Ca5PdAu4 (P4/mmm), (110) surface, 7.5 Å film; GGA-PBEsol; specific surface energy 0.74 J/m²